Calculated properties

compound, symmetry, theory, formation energy [eV atom⁻¹]
LaHfCo, P4/nmm, r2SCAN, -0.1
Ca5In, P4/mmm, r2SCAN, -0.2
Pd6ZnAs2, C2/m, r2SCAN, -0.3
CsNdSnS4, P2_1/m, r2SCAN+rVV10, -1.5